Calculated properties

Calculations on a NiCoGeSi(001) slab in P21 (slab thickness = 4.5 Å) with DFT-PBEsol yield a surface energy of 1.39 J/m2.